Calculated properties

scission of surface-bound Ru(CO)₄ into surface-bound Ru(CO)₃ and CO on Ru(0001) predosed with H to 3.9 atoms/nm², 1.02 nm² cell by optB88-vdW//rev-vdW-DF2 (remark: the same calculation in rev-vdW-DF2 missed its lab check on clean surfaces' barriers; the search may have missed a lower arrangement of the layer; an earlier saddle may be higher; the clean surface's value is doubtful) -> ΔE_TS relative to the clean surface (gas-phase reference for both) 0.12 eV
splitting of surface-bound C₂H₂ into 2 surface-bound CH fragments on iridium(111) with a pre-existing boron coverage of 23.3 atoms per nm², 1.03 nm² cell by optB88-vdW//rev-vdW-DF2 (remark: the same calculation in rev-vdW-DF2 missed its lab check on clean surfaces' barriers; the saddle has no imaginary mode on a rigid slab; the surface itself rearranges; the layer rearranges into a higher form than its reference, and a lower one may exist; the search may have missed a lower arrangement of the layer; the clean surface's value is doubtful) -> ΔE_TS relative to the clean surface (gas-phase reference for both) -0.34 eV
reaction OH* → H* + O* on Si-terminated tetragonal MoSi2(112) precovered with 7.3 O per nm², 1.24 nm² cell by rev-vdW-DF2 (remark: this method missed its lab check on clean surfaces' barriers; the layer has a lower arrangement that the search missed; the surface itself rearranges; counts from the reactant's rearranged layer; may include a further rebuilding of the surface) -> ΔE_TS relative to the clean surface (gas-phase reference for both) -1.32 eV
reaction Mo(N(CH3)2)4* + H* → Mo(N(CH3)2)3* + HN(CH3)2* on Mo(110) precovered with 11.4 H per nm², 1.75 nm² cell by r2SCAN+rVV10//rev-vdW-DF2 (remark: the same calculation in rev-vdW-DF2 missed its lab check on clean surfaces' barriers; the clean surface's cell may differ in width) -> ΔE_TS relative to the clean surface (gas-phase reference for both) 1.13 eV
reaction Ni(acac)2* → Ni(CH3C(O)CC(CH3)O)(acac)* + H* on Al/Ni-terminated NiAl(110) precovered with 7.3 CH3 per nm², 1.64 nm² cell, acac: acetylacetonate by optB88-vdW//rev-vdW-DF2 (remark: the same calculation in rev-vdW-DF2 missed its lab check on clean surfaces' barriers; it binds differently on the clean surface) -> ΔE_TS relative to the clean surface (gas-phase reference for both) 1.23 eV
surface reaction O₂(ad) → 2 O(ad) on Rh(111) with coadsorbed acetylacetonate (acac) at 1.3 nm⁻², 1.57 nm² cell, acac: acetylacetonate by optB88-vdW//rev-vdW-DF2 (remark: the same calculation in rev-vdW-DF2 missed its lab check on clean surfaces' barriers; the clean surface's value is doubtful; the clean surface's cell may differ in width) -> ΔE_TS relative to the clean surface (gas-phase reference for both) -0.13 eV
reaction Ni(CH2CHCH2)(Cp)* → Ni(cyclo[CCHCHCHCH])(CH2CHCH2)* + H* on Si-terminated NiSi2(111) precovered with 5.2 I per nm², 1.15 nm² cell by RPBE//rev-vdW-DF2 (remark: the surface itself rearranges; DFT didn't follow the whole path; it binds differently on the clean surface) -> ΔE_TS relative to the clean surface (gas-phase reference for both) 2.95 eV
reaction OH* → H* + O* on Co/Si-terminated CoSi(100) precovered with 15.4 Si per nm², 1.17 nm² cell by rev-vdW-DF2 (remark: this method missed its lab check on clean surfaces' barriers; the barrier may be too high, as the path starts above the reactants' lowest state; the surface itself rearranges) -> ΔE_TS relative to the clean surface (gas-phase reference for both) -0.35 eV
reaction Cu(acac)2* → Cu(acac)* + acac* on Al-terminated θ-CuAl2(001) precovered with 1.6 acac per nm², 1.83 nm² cell, acac: acetylacetonate by RPBE//rev-vdW-DF2 (remark: the barrier may be far too high, as the path may not begin at the reactant's lowest pose; the saddle has no imaginary mode on a rigid slab; the surface itself rearranges; the clean surface's value is doubtful; it binds differently on the clean surface) -> ΔE_TS relative to the clean surface (gas-phase reference for both) 2.06 eV
the reaction SiH2Cl2* → SiH2Cl* + Cl* on Si-terminated C54-TiSi2(111) precovered with 10.3 Cl per nm², 1.36 nm² cell by r2SCAN+rVV10//rev-vdW-DF2 (remark: the same calculation in rev-vdW-DF2 missed its lab check on clean surfaces' barriers; the layer has a lower arrangement that the search missed; the surface itself rearranges; counts from the reactant's rearranged layer; may include a further rebuilding of the surface; only an estimate, as no saddle converged; it binds differently on the clean surface; the clean surface's value is doubtful) -> ΔE_TS relative to the clean surface (gas-phase reference for both) 3.37 eV
CHCC(ads) → CH(ads) + C2(ads) on CoSi₂(111) (Si termination, O precoverage 8.1 nm⁻²), 1.12 nm² cell by RPBE//rev-vdW-DF2 (remark: the layer has a lower arrangement that the search missed; the barrier may be too high, as the path starts above the reactants' lowest state; the surface itself rearranges; counts from the reactant's rearranged layer; the top may be too high, as its layer is in a higher form than the reactant's; the search may have missed a lower arrangement of the layer; may include a further rebuilding of the surface) -> ΔE_TS relative to the clean surface (gas-phase reference for both) -0.63 eV
the reaction Al(CH3)* → Al* + CH3* on Al/Sc-terminated Al3Sc(111) precovered with 9.5 C per nm², 1.16 nm² cell by rev-vdW-DF2 (remark: this method missed its lab check on clean surfaces' barriers; the layer has a lower arrangement that the search missed; the barrier may be far too high, as the path may not begin at the reactant's lowest pose; the surface itself rearranges; may include a further rebuilding of the surface; the top lies below the separated reactants or products) -> ΔE_TS relative to the clean surface (gas-phase reference for both) -1.25 eV
transfer of one hydrogen atom from SiH₂I₂* to the surface, leaving SiHI₂*, on Ni/Si-terminated NiSi(111) with Si preadsorbed at an areal density of 2.6 nm⁻², 1.16 nm² cell by optB88-vdW//rev-vdW-DF2 (remark: the same calculation in rev-vdW-DF2 missed its lab check on clean surfaces' barriers; the clean surface's value is doubtful; DFT didn't follow the whole path; it binds differently on the clean surface) -> ΔE_TS relative to the clean surface (gas-phase reference for both) 1.25 eV
the reaction RuF4* → RuF3* + F* on Al-terminated RuAl(100) precovered with 7.4 C per nm², 1.07 nm² cell by r2SCAN+rVV10//rev-vdW-DF2 (remark: the same calculation in rev-vdW-DF2 missed its lab check on clean surfaces' barriers; the layer has a lower arrangement that the search missed; the surface itself rearranges; the layer rearranges into a lower form than its reference; the search may have missed a lower arrangement of the layer; further bonds break past the saddle) -> ΔE_TS relative to the clean surface (gas-phase reference for both) -0.08 eV